Calculated properties

compound; space group; system; theory; remark; result
HgZn2Au2Y2; C2/m, no. 12; -; GGA-PBEsol; -; formation energy per atom -0.62 eV atom⁻¹
K2Al2SeSTe2; C2; -; GGA-PBEsol; -; "mean electronic dielectric constant ε_∞ 5.039; orientationally averaged refractive index in the long-wavelength limit 2.245"
ordered Mg0.5Hg0.5S(010) slab; Cm, no. 8; 9.4 Å film; GGA-PBEsol; doubtful: the cell's symmetry or starting geometry may have kept it from a lower structure; electron affinity 4.37 eV
Ag2La5Sb; I4/mcm, no. 140; Mg_Ag defect, 1 in 8; vdW-DF2; doubtful: it includes the strain energy of another functional's geometry; substitution energy E_sub 0.65 eV
CoK2F2Br2; C2/m, no. 12; Cl_Br defect, 12.5% Cl; r²SCAN0; -; "theoretical maximum gap around the Fermi energy 6.144 eV; theoretical occupied-unoccupied gap 6.144 eV; net μ_spin per cell 12 Bohr magnetons; largest atomic spin magnetic moment 2.767 Bohr magnetons"
Ti12Zr6O(11-20) slab; R-3m, no. 166; 9.0 Å film; MACE-MPA-0 (machine-learned potential); -; surface formation energy 1.69 J/m²
TiHfP; P31m, no. 157; neutral Va_P defect (next to 3 Hf and 6 Ti), 27-atom cell; GGA-PBEsol; -; N(E) within ~0.4 eV of E_F 0.621 states/eV per atom
IrK2O4; C2/m, no. 12; -; SOGGA11; -; "N(E) within ~0.4 eV of E_F 0.489 states/eV per atom; spin polarisation near the Fermi level 42.06 %"
Ga3PdSr3; P-1, no. 2; neutral H_i defect, 28-atom cell, from the pure elements; GAM; doubtful: it includes the strain energy of another functional's geometry; defect formation enthalpy ΔH_f -0.15 eV
Föppl-structure LiO; -; Cu_Li defect (site 2 of 2), 25% Cu; r²SCAN+rVV10; -; "net μ_spin per cell 2 Bohr magnetons; largest atomic spin magnetic moment 0.795 Bohr magnetons"
Li2O; -; (311) slab, about 14 Å thick; HSEsol; -; IP 5.11 eV
chalcostibite CuSbS2; Pnma; Ge substituting for S (3-fold site), 1 in 16; r²SCAN+SOC; doubtful; substitution energy E_sub 2.21 eV
Ti4GeN2; Cmcm, no. 63; Sn_Ge defect, 1 in 6; LDA; doubtful: it includes the strain energy of another functional's geometry; substitution energy E_sub 1.47 eV
W2NCl8; P-1, no. 2; C_N defect, 1 in 4; rVV10; -; N(E) within ~0.4 eV of E_F 0.538 states/eV per atom
Sn2Fe; Fmmm, no. 69; Mn_Sn defect (site 2 of 2), 1 in 24; r²SCAN; doubtful: it includes the strain energy of another functional's geometry; substitution energy E_sub 0.16 eV
Sc4PdAg3; P4/mmm; (110) surface, 9.4 Å film; PET-OMat-S (machine-learned potential); -; surface formation energy 1.01 J/m²
palmierite-type V2Sr3O8; -; Al_V defect, 25% Al; GGA-PBEsol; doubtful: the cell's symmetry or starting geometry may have kept it from a lower structure; largest atomic spin magnetic moment 0.414 Bohr magnetons
Bi2GaBa6; P-62m, no. 189; -; r²SCAN; -; formation energy per atom -0.76 eV atom⁻¹
Ga4B3As7; Cm, no. 8; neutral Va_As defect (site 6 of 7), 42-atom cell, from the pure elements; LDA; doubtful: it includes the strain energy of another functional's geometry; defect formation enthalpy ΔH_f 2.12 eV
SnAgFrCl5F; P1, no. 1; -; r²SCAN; -; "Voigt–Reuss–Hill shear modulus 4.50 GPa; Young's modulus (Voigt–Reuss–Hill average) 12.01 GPa; enthalpy of mixing ΔH_mix from the P312 end members FrAgSnF6 and FrAgSnCl6 -18.58 meV atom⁻¹; Voigt-Reuss-Hill Poisson ratio ν_VRH 0.334; polycrystalline longitudinal sound velocity 2.190 km s⁻¹; isotropic aggregate V_S 1.093 km s⁻¹"
Ag7Cu2; C2/m; -; GGA-PBEsol; -; Debye temperature from elastic constants 247.4 K
Sc4GeCBi; P21/m, no. 11; neutral Ge_i defect, 28-atom cell; MS-B86bl; -; N(E) within ~0.4 eV of E_F 0.472 states/eV per atom
InNiZrSe3; Cmcm, no. 63; neutral Va_Ni defect, 36-atom cell; r²SCAN; -; N(E) within ~0.4 eV of E_F 0.514 states/eV per atom
GaSr2GeN; P21/m, no. 11; -; PET-OMat-S (machine-learned potential); -; formation energy per atom -0.68 eV atom⁻¹
Ni2PdPt; -; (11-20) slab, about 8 Å thick, with Zn for the outermost Pd; optB88-vdW; -; "N(E) within ~0.2 eV of E_F 1.397 states/eV per atom; spin polarisation near the Fermi level -64.40 %; largest atomic spin magnetic moment 0.792 Bohr magnetons"
Ni4PdCo(11-20) slab; P3m1, no. 156; 6.3 Å film; GGA-PBEsol; -; work function 4.65 eV
ZnNiPdBa(11-20) slab; R3m, no. 160; 8.6 Å film; N12; -; N(E) within ~0.2 eV of E_F 0.531 states/eV per atom
Zn2Cd3S4Te; Imm2, no. 44; neutral Va_Zn defect (next to 2 S and 2 Te), 30-atom cell, from the pure elements; GGA-PBEsol; -; defect formation enthalpy ΔH_f 2.17 eV
Sn12Ti3S15P2Se13; Cm, no. 8; far pair; optB86b-vdW; doubtful: the moment doesn't fit the electron count, so bands are partly filled on this k-mesh; "net μ_spin per cell 0.614 Bohr magnetons; largest atomic spin magnetic moment 0.058 Bohr magnetons"
BiTe2Cl4; P-1, no. 2; -; PET-OMat-S (machine-learned potential); doubtful: it includes the strain energy of another functional's geometry; formation energy per atom -0.82 eV atom⁻¹
Ga2CuS3I; P1, no. 1; -; HSE; -; theoretical electronic band gap 2.00 eV
CuAuSrGe2; I-4m2, no. 119; -; r²SCAN; -; N(E) within ~0.2 eV of E_F 0.308 states/eV per atom